Computed values

r2SCAN meta-GGA gives hexagonal Ga$_{2}$Mg$_{3}$La(20-21) (P6/mmm) a work function of 3.5 eV. r2SCAN meta-GGA predicts that monoclinic Sm$_{8}$Sb$_{3}$O$_{8}$(401) (C2/m) has a work function of 3.0 eV. r2SCAN meta-GGA predicts that the (111) face of purple plague (AuAl$_{2}$) (Fm-3m) has a work function of 4.5 eV. r2SCAN meta-GGA gives rhombohedral GaNi$_{3}$Sc$_{4}$(11-20) (R-3m) (non-spin-polarized) a work function of 3.6 eV.